Calculated properties

[rev-vdW-DF2] S1 Se1 Sn1, two-dimensional (2D) nanosheet: hole effective mass (harmonic mean over directions) = 0.383 mₑ
[LDA] Mn1 O6 Sr2 Ti1 (P4/mmm), +4.5% shear, axes [110] and [001] (remark: not the ground state; doubtful): DOS within ~0.2 eV of E_F = 0.115 states/eV per atom, spin polarization ratio near the Fermi energy = 87.50 %